Computed values

r2SCAN predicts that MoHgInF6 (P312) (remark: doubtful: two programs disagree under PBEsol) has a maximum local spin moment of 0.642 μB.